scalar-relativistic PBE0 predicts that an isolated pair of neutral Sn and Hf atoms (lowest electronic state found, classical scattering by the repulsive part of the potential, by centre-of-mass energy) (remark: not checked against measurements) has a momentum transfer cross-section σ_mt at a collision energy of 100 eV of 5.54 Å², a momentum transfer cross-section σ_mt at a collision energy of 300 eV of 3.54 Å², a momentum transfer cross-section σ_mt at a collision energy of 1000 eV of 2.03 Å² and a momentum transfer cross-section σ_mt at a collision energy of 3000 eV of 1.14 Å². scalar-relativistic ωB97M-V gives a neutral He atom interacting with a neutral Ag atom in vacuum (vs. E_cm, classical scattering on the repulsive part of V(r), lowest state found) (remark: not checked against measurements) a momentum transfer cross-section σ_mt at a collision energy of 100 eV of 1.57 Å², a momentum transfer cross-section σ_mt at a collision energy of 300 eV of 0.804 Å², a momentum transfer cross-section σ_mt at a collision energy of 1000 eV of 0.341 Å² and a momentum transfer cross-section σ_mt at a collision energy of 3000 eV of 0.124 Å². scalar-relativistic CCSD(T) predicts that a neutral Cs atom interacting with a neutral Ir atom in vacuum (vs. E_cm, classical scattering on the repulsive part of V(r), lowest state found) (remark: not checked against measurements; less sure, as one determinant describes the pair poorly) has a momentum transfer cross-section σ_mt at a collision energy of 1000 eV of 2.26 Å² and a momentum transfer cross-section σ_mt at a collision energy of 3000 eV of 1.27 Å². scalar-relativistic ωB97M-V gives an isolated pair of neutral Ru and Cs atoms (lowest electronic state found, classical scattering by the repulsive part of the potential, by centre-of-mass energy) (remark: not checked against measurements) a momentum transfer cross-section σ_mt at a collision energy of 100 eV of 5.39 Å², a momentum transfer cross-section σ_mt at a collision energy of 300 eV of 3.54 Å², a momentum transfer cross-section σ_mt at a collision energy of 1000 eV of 1.99 Å² and a momentum transfer cross-section σ_mt at a collision energy of 3000 eV of 1.08 Å². scalar-relativistic MP2 gives an isolated pair of neutral Fe and Cu atoms (lowest electronic state found, classical scattering by the repulsive part of the potential, by centre-of-mass energy) (remark: not checked against measurements; less sure, as one determinant describes the pair poorly) a momentum transfer cross-section σ_mt at a collision energy of 100 eV of 3.24 Å², a momentum transfer cross-section σ_mt at a collision energy of 300 eV of 2.00 Å², a momentum transfer cross-section σ_mt at a collision energy of 1000 eV of 1.07 Å² and a momentum transfer cross-section σ_mt at a collision energy of 3000 eV of 0.567 Å². scalar-relativistic r²SCAN gives a neutral Ar atom interacting with a neutral Tl atom in vacuum (vs. E_cm, classical scattering on the repulsive part of V(r), lowest state found) (remark: not checked against measurements) a momentum transfer cross-section σ_mt at a collision energy of 100 eV of 4.77 Å², a momentum transfer cross-section σ_mt at a collision energy of 300 eV of 2.87 Å², a momentum transfer cross-section σ_mt at a collision energy of 1000 eV of 1.54 Å² and a momentum transfer cross-section σ_mt at a collision energy of 3000 eV of 0.793 Å². scalar-relativistic r²SCAN predicts that a neutral V atom interacting with a neutral Rb atom in vacuum (vs. E_cm, classical scattering on the repulsive part of V(r), lowest state found) (remark: not checked against measurements) has a momentum transfer cross-section σ_mt at a collision energy of 100 eV of 4.10 Å², a momentum transfer cross-section σ_mt at a collision energy of 300 eV of 2.48 Å², a momentum transfer cross-section σ_mt at a collision energy of 1000 eV of 1.29 Å² and a momentum transfer cross-section σ_mt at a collision energy of 3000 eV of 0.627 Å². scalar-relativistic PBE0 predicts that a neutral Cr atom interacting with a neutral Kr atom in vacuum (vs. E_cm, classical scattering on the repulsive part of V(r), lowest state found) (remark: not checked against measurements) has a momentum transfer cross-section σ_mt at a collision energy of 100 eV of 4.05 Å², a momentum transfer cross-section σ_mt at a collision energy of 300 eV of 2.45 Å², a momentum transfer cross-section σ_mt at a collision energy of 1000 eV of 1.27 Å² and a momentum transfer cross-section σ_mt at a collision energy of 3000 eV of 0.626 Å². scalar-relativistic MP2 gives a neutral Nb atom interacting with a neutral W atom in vacuum (vs. E_cm, classical scattering on the repulsive part of V(r), lowest state found) (remark: not checked against measurements; far from CCSD(T), as second order isn't enough) a momentum transfer cross-section σ_mt at a collision energy of 100 eV of 4.60 Å², a momentum transfer cross-section σ_mt at a collision energy of 300 eV of 3.17 Å², a momentum transfer cross-section σ_mt at a collision energy of 1000 eV of 1.89 Å² and a momentum transfer cross-section σ_mt at a collision energy of 3000 eV of 1.06 Å². scalar-relativistic LDA gives a neutral W atom interacting with a neutral Tl atom in vacuum (vs. E_cm, classical scattering on the repulsive part of V(r), lowest state found) (remark: not checked against measurements) a momentum transfer cross-section σ_mt at a collision energy of 100 eV of 5.83 Å², a momentum transfer cross-section σ_mt at a collision energy of 300 eV of 3.82 Å², a momentum transfer cross-section σ_mt at a collision energy of 1000 eV of 2.27 Å² and a momentum transfer cross-section σ_mt at a collision energy of 3000 eV of 1.33 Å². scalar-relativistic MP2 gives an isolated pair of neutral Mg and Tc atoms (lowest electronic state found, classical scattering by the repulsive part of the potential, by centre-of-mass energy) (remark: not checked against measurements; less sure, as one determinant describes the pair poorly) a momentum transfer cross-section σ_mt at a collision energy of 100 eV of 3.61 Å², a momentum transfer cross-section σ_mt at a collision energy of 300 eV of 2.09 Å², a momentum transfer cross-section σ_mt at a collision energy of 1000 eV of 1.01 Å² and a momentum transfer cross-section σ_mt at a collision energy of 3000 eV of 0.481 Å². scalar-relativistic ωB97M-V gives a neutral P atom interacting with a neutral Ga atom in vacuum (vs. E_cm, classical scattering on the repulsive part of V(r), lowest state found) (remark: not checked against measurements) a momentum transfer cross-section σ_mt at a collision energy of 100 eV of 3.10 Å², a momentum transfer cross-section σ_mt at a collision energy of 300 eV of 1.83 Å², a momentum transfer cross-section σ_mt at a collision energy of 1000 eV of 0.951 Å² and a momentum transfer cross-section σ_mt at a collision energy of 3000 eV of 0.445 Å². scalar-relativistic ωB97M-V gives a neutral Ne atom interacting with a neutral S atom in vacuum (vs. E_cm, classical scattering on the repulsive part of V(r), lowest state found) (remark: not checked against measurements) a momentum transfer cross-section σ_mt at a collision energy of 100 eV of 2.22 Å², a momentum transfer cross-section σ_mt at a collision energy of 300 eV of 1.29 Å², a momentum transfer cross-section σ_mt at a collision energy of 1000 eV of 0.575 Å² and a momentum transfer cross-section σ_mt at a collision energy of 3000 eV of 0.228 Å². scalar-relativistic ωB97M-V gives a neutral Ni atom interacting with a neutral In atom in vacuum (vs. E_cm, classical scattering on the repulsive part of V(r), lowest state found) (remark: not checked against measurements) a momentum transfer cross-section σ_mt at a collision energy of 100 eV of 4.35 Å², a momentum transfer cross-section σ_mt at a collision energy of 300 eV of 2.74 Å², a momentum transfer cross-section σ_mt at a collision energy of 1000 eV of 1.47 Å² and a momentum transfer cross-section σ_mt at a collision energy of 3000 eV of 0.792 Å². scalar-relativistic MP2 gives an isolated pair of neutral V and Xe atoms (lowest electronic state found, classical scattering by the repulsive part of the potential, by centre-of-mass energy) (remark: not checked against measurements) a momentum transfer cross-section σ_mt at a collision energy of 100 eV of 4.82 Å², a momentum transfer cross-section σ_mt at a collision energy of 300 eV of 2.93 Å², a momentum transfer cross-section σ_mt at a collision energy of 1000 eV of 1.50 Å² and a momentum transfer cross-section σ_mt at a collision energy of 3000 eV of 0.774 Å². scalar-relativistic MP2 gives a neutral Ba atom interacting with a neutral Ta atom in vacuum (vs. E_cm, classical scattering on the repulsive part of V(r), lowest state found) (remark: not checked against measurements; less sure, as one determinant describes the pair poorly) a momentum transfer cross-section σ_mt at a collision energy of 100 eV of 5.81 Å², a momentum transfer cross-section σ_mt at a collision energy of 300 eV of 3.77 Å² and a momentum transfer cross-section σ_mt at a collision energy of 1000 eV of 2.16 Å². scalar-relativistic r²SCAN predicts that a neutral Ne atom interacting with a neutral Rb atom in vacuum (vs. E_cm, classical scattering on the repulsive part of V(r), lowest state found) (remark: not checked against measurements) has a momentum transfer cross-section σ_mt at a collision energy of 100 eV of 3.13 Å², a momentum transfer cross-section σ_mt at a collision energy of 300 eV of 1.77 Å², a momentum transfer cross-section σ_mt at a collision energy of 1000 eV of 0.870 Å² and a momentum transfer cross-section σ_mt at a collision energy of 3000 eV of 0.390 Å². scalar-relativistic MP2 gives a neutral Br atom interacting with a neutral Ir atom in vacuum (vs. E_cm, classical scattering on the repulsive part of V(r), lowest state found) (remark: not checked against measurements) a momentum transfer cross-section σ_mt at a collision energy of 100 eV of 4.80 Å², a momentum transfer cross-section σ_mt at a collision energy of 300 eV of 3.19 Å², a momentum transfer cross-section σ_mt at a collision energy of 1000 eV of 1.82 Å² and a momentum transfer cross-section σ_mt at a collision energy of 3000 eV of 1.01 Å². scalar-relativistic LDA predicts that an isolated pair of neutral Sn and Pb atoms (lowest electronic state found, classical scattering by the repulsive part of the potential, by centre-of-mass energy) (remark: not checked against measurements) has a momentum transfer cross-section σ_mt at a collision energy of 100 eV of 5.80 Å², a momentum transfer cross-section σ_mt at a collision energy of 300 eV of 3.89 Å², a momentum transfer cross-section σ_mt at a collision energy of 1000 eV of 2.28 Å² and a momentum transfer cross-section σ_mt at a collision energy of 3000 eV of 1.28 Å². scalar-relativistic ωB97M-V gives a neutral Cl atom interacting with a neutral Cd atom in vacuum (vs. E_cm, classical scattering on the repulsive part of V(r), lowest state found) (remark: not checked against measurements) a momentum transfer cross-section σ_mt at a collision energy of 100 eV of 4.03 Å², a momentum transfer cross-section σ_mt at a collision energy of 300 eV of 2.44 Å² and a momentum transfer cross-section σ_mt at a collision energy of 1000 eV of 1.31 Å². scalar-relativistic LDA predicts that a neutral Si atom interacting with a neutral Kr atom in vacuum (vs. E_cm, classical scattering on the repulsive part of V(r), lowest state found) (remark: not checked against measurements) has a momentum transfer cross-section σ_mt at a collision energy of 100 eV of 3.85 Å², a momentum transfer cross-section σ_mt at a collision energy of 300 eV of 2.14 Å², a momentum transfer cross-section σ_mt at a collision energy of 1000 eV of 1.03 Å² and a momentum transfer cross-section σ_mt at a collision energy of 3000 eV of 0.478 Å². scalar-relativistic LDA predicts that a neutral Br atom interacting with a neutral W atom in vacuum (vs. E_cm, classical scattering on the repulsive part of V(r), lowest state found) (remark: not checked against measurements) has a momentum transfer cross-section σ_mt at a collision energy of 100 eV of 4.83 Å², a momentum transfer cross-section σ_mt at a collision energy of 300 eV of 3.12 Å², a momentum transfer cross-section σ_mt at a collision energy of 1000 eV of 1.75 Å² and a momentum transfer cross-section σ_mt at a collision energy of 3000 eV of 0.980 Å². scalar-relativistic ωB97M-V predicts that an isolated pair of neutral Zn and Ga atoms (lowest electronic state found, classical scattering by the repulsive part of the potential, by centre-of-mass energy) (remark: not checked against measurements) has a momentum transfer cross-section σ_mt at a collision energy of 100 eV of 3.64 Å², a momentum transfer cross-section σ_mt at a collision energy of 300 eV of 2.32 Å², a momentum transfer cross-section σ_mt at a collision energy of 1000 eV of 1.25 Å² and a momentum transfer cross-section σ_mt at a collision energy of 3000 eV of 0.631 Å². scalar-relativistic LDA predicts that a neutral Mg atom interacting with a neutral Zr atom in vacuum (vs. E_cm, classical scattering on the repulsive part of V(r), lowest state found) (remark: not checked against measurements) has a momentum transfer cross-section σ_mt at a collision energy of 100 eV of 3.67 Å², a momentum transfer cross-section σ_mt at a collision energy of 300 eV of 2.02 Å², a momentum transfer cross-section σ_mt at a collision energy of 1000 eV of 0.987 Å² and a momentum transfer cross-section σ_mt at a collision energy of 3000 eV of 0.460 Å². scalar-relativistic CCSD(T) gives a neutral Kr atom interacting with a neutral Xe atom in vacuum (vs. E_cm, classical scattering on the repulsive part of V(r), lowest state found) (remark: the same calculation in r2SCAN missed its lab check on noble gases' repulsion below 80 eV) a momentum transfer cross-section σ_mt at a collision energy of 100 eV of 6.05 Å² and a momentum transfer cross-section σ_mt at a collision energy of 300 eV of 3.54 Å². scalar-relativistic LDA predicts that an isolated pair of neutral He and Mg atoms (lowest electronic state found, classical scattering by the repulsive part of the potential, by centre-of-mass energy) (remark: not checked against measurements) has a momentum transfer cross-section σ_mt at a collision energy of 100 eV of 1.06 Å², a momentum transfer cross-section σ_mt at a collision energy of 300 eV of 0.404 Å², a momentum transfer cross-section σ_mt at a collision energy of 1000 eV of 0.122 Å² and a momentum transfer cross-section σ_mt at a collision energy of 3000 eV of 0.0346 Å². scalar-relativistic MP2 gives an isolated pair of neutral Na and Rh atoms (lowest electronic state found, classical scattering by the repulsive part of the potential, by centre-of-mass energy) (remark: not checked against measurements; less sure, as one determinant describes the pair poorly) a momentum transfer cross-section σ_mt at a collision energy of 1000 eV of 0.983 Å² and a momentum transfer cross-section σ_mt at a collision energy of 3000 eV of 0.466 Å². scalar-relativistic MP2 predicts that a neutral Ru atom interacting with a neutral Xe atom in vacuum (vs. E_cm, classical scattering on the repulsive part of V(r), lowest state found) (remark: not checked against measurements) has a momentum transfer cross-section σ_mt at a collision energy of 100 eV of 5.46 Å² and a momentum transfer cross-section σ_mt at a collision energy of 300 eV of 3.55 Å². scalar-relativistic ωB97M-V predicts that a neutral Pd atom interacting with a neutral Sn atom in vacuum (vs. E_cm, classical scattering on the repulsive part of V(r), lowest state found) (remark: not checked against measurements) has a momentum transfer cross-section σ_mt at a collision energy of 100 eV of 5.34 Å², a momentum transfer cross-section σ_mt at a collision energy of 300 eV of 3.48 Å², a momentum transfer cross-section σ_mt at a collision energy of 1000 eV of 1.94 Å² and a momentum transfer cross-section σ_mt at a collision energy of 3000 eV of 1.06 Å². scalar-relativistic LDA predicts that an isolated pair of neutral Lu and W atoms (lowest electronic state found, classical scattering by the repulsive part of the potential, by centre-of-mass energy) (remark: not checked against measurements) has a momentum transfer cross-section σ_mt at a collision energy of 100 eV of 4.92 Å², a momentum transfer cross-section σ_mt at a collision energy of 300 eV of 3.36 Å², a momentum transfer cross-section σ_mt at a collision energy of 1000 eV of 2.07 Å² and a momentum transfer cross-section σ_mt at a collision energy of 3000 eV of 1.24 Å². scalar-relativistic CCSD(T) gives a neutral Ge atom interacting with a neutral Sn atom in vacuum (vs. E_cm, classical scattering on the repulsive part of V(r), lowest state found) (remark: not checked against measurements) a momentum transfer cross-section σ_mt at a collision energy of 100 eV of 4.49 Å² and a momentum transfer cross-section σ_mt at a collision energy of 300 eV of 2.92 Å². scalar-relativistic LDA predicts that a neutral S atom interacting with a neutral Au atom in vacuum (vs. E_cm, classical scattering on the repulsive part of V(r), lowest state found) (remark: not checked against measurements) has a momentum transfer cross-section σ_mt at a collision energy of 100 eV of 4.02 Å², a momentum transfer cross-section σ_mt at a collision energy of 300 eV of 2.58 Å², a momentum transfer cross-section σ_mt at a collision energy of 1000 eV of 1.41 Å² and a momentum transfer cross-section σ_mt at a collision energy of 3000 eV of 0.720 Å².